Simulation summary

According to DFT-r2SCAN, the Si-F complex (substitutional Si and off-center substitutional F on two Al sites) in cubic Al in Fm-3m, No. 225 (108-site supercell, 3.23 Å apart, on lattice sites 2.82 Å apart, sharing 1 host neighbour, F beside 3 Al) has a shortest F-Al interatomic distance of 1.93 Å and an off-center displacement of F of 1.52 Å.